Computed values

formula & theory & remark & undoped Seebeck coefficient with scattering by density of states (300 K) [μV/K] & undoped Seebeck coefficient with scattering by density of states (600 K) [μV/K] & undoped Seebeck coefficient with scattering by density of states (900 K) [μV/K] \\
\hline
Ni3Ti-type TiPt3 & r²SCAN+SOC & The undoped crystal's own electrons and holes change the coefficient by 10 μV/K or more up to 10²¹ per cm³ at 300 K, up to 10²¹ at 600 K and up to 10²¹ at 900 K, and the second set's often at heavier doping and lower temperature too. Those values, of which some even have their sign reversed, hang on the overlap, and on giving electrons and holes the same relaxation time. HSE06 gives these bands no gap & 2 & 10 & 21 \\